We ran HSE on a Zr atom occupying an Y lattice site in YAuSi (space group P63mc, no. 186) (1/8 substitution) and found that its density of states within about 0.4 eV of the Fermi energy is 0.350 states/eV per atom. When the (11-20) surface of Mn4AlSnC2 (space group P-6m2) (5.9 Å film) is calculated with r²SCAN (remark: not the ground state; doubtful), the surface energy is 1.49 J/m². When a neutral Ca vacancy (site 2 of 2) in BaCa4Te5 (space group C2/m) (30-atom cell) is calculated with HSE, the calculated largest eigenvalue gap in the neighborhood of the Fermi level is 2.050 eV, the total spin moment per cell is 2 μB and the maximum atom-resolved spin moment is 0.185 μB. When the (010) surface of Ag2SnSe3 (space group Cmc21) (11.0 Å film) is calculated with r2SCAN+D3(BJ)-ATM, the CBM depth below vacuum is 4.78 eV. When Ti2SiGe3 (space group C2, no. 5) is calculated with r²SCAN, the mass per unit volume is 6.151 g/cm3, the average nearest-neighbor distance is 2.598 Å, the cell parameter a is 4.975 Å, the cell length b is 8.535 Å, the c-axis lattice parameter is 5.004 Å and the angle β between the conventional lattice vectors a and c is 119.7 °. We ran r²SCAN on Al2CS (space group I-42d, no. 122) and found that its calculated bandgap is 2.07 eV. When a Sn atom occupying a Ge lattice site in GeCu2O4 (space group C2/c, no. 15) (1/4 substitution) is calculated with PET-OMat-S (machine-learned potential), the ΔE_sub is 0.64 eV. When the (11-20) surface of PtNiAl3 (space group P3m1) (8.2 Å film) is calculated with WC, the vacuum work function is 4.79 eV. We ran HISS on the (11-20) surface of InZnVF6 (space group P312) (8.0 Å film) and found that its IP is 7.42 eV. When a neutral Ge vacancy defect in MgY2GeO6 (space group R-3, no. 148) (40 atoms per supercell) is calculated with DSH (remark: doubtful: the run may have ended in a false, metastable or unconverged electronic or spin state), the calculated largest eigenvalue gap in the neighborhood of the Fermi level is 3.973 eV, the calculated ε(lowest unoccupied) − ε(highest occupied) is 0.000 eV and the maximum atom-resolved spin moment is 0.629 μB. When a neutral Ge vacancy in YRhGe (space group Pnma) (24-atom cell, from the pure elements) is calculated with SOGGA11 (remark: doubtful: it includes the strain energy of another functional's geometry), the ΔEf is 2.73 eV. When the (100) surface of Ca4Mg (space group I4/m) (9.6 Å film) is calculated with r2SCAN+rVV10, the density of states within about 0.2 eV of the Fermi energy is 1.121 states/eV per atom. When the (110) surface of TaNbWRu (space group F-43m) (4.5 Å film) is calculated with GGA-PBEsol, the surface energy is 2.87 J/m². When a neutral Na vacancy defect in NaAu3HfTe4 (space group P-43m, no. 215) (relative to the pure elements, supercell of 36 atoms) is calculated with r²SCAN, the ΔEf is 1.64 eV. When K2AlGaSe4 (space group C2, no. 5) is calculated with PET-OMat-S+D3(BJ) (machine-learned potential), the transverse acoustic velocity vT in polycrystalline form is 1.768 km/s and the Debye temperature ΘD from the average sound velocity is 191.0 K. When SrZnRhSn2 (space group P4/nmm, no. 129) is calculated with GGA-PBEsol, the volume per atom is 22.7 Å³/atom.